At the r²SCAN+rVV10 level, the reaction SiH3(NiPr2) → SiH3* + NiPr2* (dissociative adsorption) on clean Si(100) p(2×2) with buckled dimers (lateral cell size 1.18 nm²) shows a Si···Si distance at the TS (bond formation) of 2.36 Å, a TS bond length of the new N-Si bond of 1.86 Å and a saddle-point distance R(Si···N) of the bond broken in the reaction of 2.34 Å.